formula; space group; case; functional; remark; result
LaIrAl3; I4mm; using the LaIrGa3 cell parameters; N12; without LO-TO splitting; top zone-centre optical mode 369 cm⁻¹
Ag2CuAl; P4/mmm; -; PBEsol; -; "density of states within about 0.4 eV of the Fermi energy 0.291 states/eV per atom; maximum zone-centre phonon frequency ω_max of the modelled cell 271.5 cm⁻¹"